BaTlSb (barium thallium antimonide) in P6_3mc, (11-20) facet, film 9.7 angstroms in thickness by HSE06 => theoretical electronic band gap 1.12 eV
Sc6Ru5Sn in C2/m, La substituting for Sc (9-fold site), 1 in 12 by PET-MAD-S 1.6 (machine-learned potential) => energy of substitution 1.48 eV
Ba2AuO2I in R-3m, neutral I-on-Au antisite, 24-atom cell by RS-DDH => theoretical widest DOS gap near the Fermi level E_F 4.237 eV, theoretical energy gap between occupied and unoccupied states 4.237 eV
epsilon-Ni3N, (11-20) facet, film 4.5 angstroms in thickness by r2SCAN => WF 4.65 eV
Ga5Al2As4Sb3 in P1, Sb_Ga^× (site 5 of 5), 42-atom supercell, referenced to the pure elements by LDA (remark: doubtful: it includes the strain energy of another functional's geometry) => defect formation enthalpy ΔH_f 1.76 eV
Rb2SrCr2O8 in R-3m by PBEsol => heat of formation -2.24 eV/atom
TaMoReS6 in Cm by PET-OMAD-S+D3(BJ) (machine-learned potential) => volume 16.5 Å^3/atom
CaCu5-type YbNi5, Fe_Ni (8-fold site), 1/30 substitution by r2SCAN (remark: doubtful: it includes the strain energy of another functional's geometry) => energy of substitution 0.18 eV
Ge11Si in P-4m2, neutral Ge interstitial, 24-atom cell by HSE06 => theoretical energy gap between occupied and unoccupied states 0.000 eV
InGaAl2O6 (indium gallium aluminum oxide) in C2/c, (001) facet, film 10.4 angstroms in thickness by rev-vdW-DF2 => ionization energy 7.09 eV
Pt2NiGe4 (platinum nickel germanide) in R-3m, V_Ge^× (6-fold site), 28-atom supercell, referenced to the pure elements by r²SCAN+rVV10 => defect formation enthalpy ΔH_f 1.78 eV
MnPd4Al5 intermetallic in P4/mmm, (110) facet, film 8.5 angstroms in thickness by LDA => net magnetization 0.27 μB per atom
La2O (lanthanum oxide) in P4/mmm, H_i^×, supercell of 24 atoms by r2SCAN => max. displacement of host atoms 0.077 angstrom
Pd4Cu3In2 intermetallic in C2/m, (100) facet, film 8.0 angstroms in thickness by HSE06 => WF 4.35 eV
Co2FeGe (cobalt iron germanide) in Pm-3m by PBEsol => average DOS within approximately ±0.4 eV of the Fermi level 0.921 states/eV per atom, maximum spin magnetic moment on a single atom 2.812 Bohr magnetons
MgAu6Zn5 in C2/m, neutral C interstitial, 24-atom cell, from the pure elements by optB88-vdW (remark: doubtful: it includes the strain energy of another functional's geometry) => defect formation enthalpy ΔH_f 3.90 eV